Simulation summary

PET-OMat-S (machine-learned potential) predicts that Ga4P2AsSb (Cm, No. 8) has a volume of 23.7 Å³/atom.